Within r2SCAN+rVV10, Sc3GeTe2 (space group Immm) is found to have a bulk modulus of 72 GPa.
Within r2SCAN+rVV10, In₃CuP₂Te₂ (space group #115) is found to have a magnetic moment of 0.00 μB/atom.
Be4TeSe3 (space group P-43m) was studied in G0W0@r2SCAN (with r2SCAN's spin-orbit coupling added), where its calculated minimum direct band gap (G0W0+SOC) equals 3.31 eV and its smallest vertical gap minus band gap by single-shot GW including spin-orbit effects equals 0.00 eV.
Within hybrid DFT (HSE06), AlGaF₆ (space group #149) (temperature: 300) is found to have a component of the lattice thermal conductivity tensor along c at 300 K (DFT-HSE06, BTE) of 18.44 W/mK.
manganese metavanadate (space group #136) was studied in derived from displacements and Berry phases for the dielectric response (r2SCAN+U), where its mean polar phonon frequency equals 100 cm-1.
the calcium sulfate (110) surface (space group #141) was studied in DFT (r2SCAN), where its specific surface energy equals 0.56 J/m2.
V3Cr3GeSi (space group Ia-3) was studied in DFT (PBEsol), where its average volume per atom equals 12.0 Å³/atom.
BeMg₆B₂ (space group #157) was studied in DFT (PBEsol), where its bulk modulus equals 53 GPa.
BiLa₄HO₃Te (space group #25) was studied in hybrid DFT (HSE06), where its calculated direct band gap equals 0.27 eV, its density ρ equals 7.05 g/cc and its decomposition energy (negative if stable) equals 22 meV per atom.
Within DFT (r2SCAN), YCa₂P₂ (space group #164) is found to have a magnetic moment of 0.00 μB/atom.
Within vdW-DF-cx, GeSeS (space group P42mc) is found to have a magnetic moment of 0.00 μB/atom.
Within DFT (r2SCAN), Al₂Mg₁₅N₂ (space group #156) is found to have a formation energy from the elements of -0.30 eV per atom.
Ca₂Mg₂CN₄ (space group #166) was studied in hybrid DFT (HSE06), where its static dielectric constant κ equals 11.1.
Ni₂CuO₃ (space group #12) was studied in r2SCAN+U+rVV10, where its shear modulus equals 83 GPa and its Young's modulus (Y) equals 218 GPa.
Within DFT (r2SCAN), majindeite (Mo₃Mg₂O₈) (temperature: 300) is found to have a lattice thermal conductivity along the most conductive direction at 300 K (BTE, r2SCAN) of 22.42 W/mK, a direction-averaged phonon thermal conductivity of the isotopically pure crystal at 300 K from the Boltzmann transport equation with r2SCAN of 19.96 W/mK, a four-phonon contribution to the total scattering rate of heat-carrying phonons at 300 K (BTE, r2SCAN) of 2.0 %, a r2SCAN BTE mean free path Λ50 at 50% thermal conductivity accumulation at 300 K of 77.2 nm, a lattice contribution to the thermal conductivity along a at 300 K (Boltzmann transport, r2SCAN functional) of 22.42 W/mK and a κph(300 K) parallel to b from the Peierls–Boltzmann equation at the r²SCAN level of 22.42 W/mK.
KNaSnSi3As6 (space group P-1) was studied in DFT (r2SCAN), where its lattice contribution to the thermal conductivity along a at 300 K (Boltzmann transport, r2SCAN functional) equals 0.85 W/mK, its κph(300 K) parallel to b from the Peierls–Boltzmann equation at the r²SCAN level equals 0.76 W/mK, its r2SCAN BTE lattice thermal conductivity along c at 300 K equals 0.34 W/mK, its r2SCAN BTE mean free path Λ50 at 50% thermal conductivity accumulation at 300 K equals 3.0 nm, its direction-averaged phonon thermal conductivity of the isotopically pure crystal at 300 K from the Boltzmann transport equation with r2SCAN equals 0.67 W/mK and its four-phonon contribution to the total scattering rate of heat-carrying phonons at 300 K (BTE, r2SCAN) equals 21.7 %.
Ir₂Ca₂Ge (space group #71) was studied in DFT (r2SCAN), where its average volume per atom equals 20.4 Å³/atom.
Within DFT (r2SCAN), Ru₂TaSc (space group #225) is found to have a density ρ of 11.22 g/cc, a decomposition energy (negative if stable) of -58 meV per atom, an atomization energy per atom of 6.82 eV per atom and a DOS(EF) of 0.10 per eV per atom.
Within Boltzmann equation in the hybrid HSE06, InAgSi₂AsP₃ (space group #1) (temperature: 300, grain: 50) is found to have a mean phonon thermal conductivity at 300 K from Boltzmann transport with the HSE06 hybrid functional of 9.97 W/mK, a lowest directional lattice thermal conductivity at 300 K from the Boltzmann transport equation with HSE06 of 9.15 W/mK, a max/min LTC anisotropy at 300 K (DFT-HSE06 + BTE) of 1.16, an avg. phonon linewidth/frequency (300 K, BTE, HSE06) of 0.91 %, an off-diagonal fraction κOD/κL at 300 K from phonon Boltzmann transport at the HSE06 level of 0.58 % and a κl,avg (HSE06, T = 300 K, grain size 50 nm) of 2.5 W/mK.
Within r2SCAN+rVV10, LiGeTe2 (space group R-3m) is found to have a bulk modulus of 41 GPa.
the calcium metatantalate (11-22) surface (space group #147) was studied in DFT (r2SCAN), where its specific surface energy equals 0.98 J/m2.
Within DFT (r2SCAN), Zn₉Cd₃Tl₈Te₁₆ (space group #3) is found to have a shear modulus of 9 GPa and a Young's modulus (Y) of 24 GPa.
Within r2SCAN+rVV10, the In₆Cu₃TlSiTe₁₃ (101) surface (space group #1) is found to have a specific surface energy of 0.42 J/m2.
Within DFT (PBEsol), Li₂Ba₃ZrP₄O₁₆ (space group #147) is found to have a density ρ of 4.03 g/cc and a decomposition energy (negative if stable) of 12 meV per atom.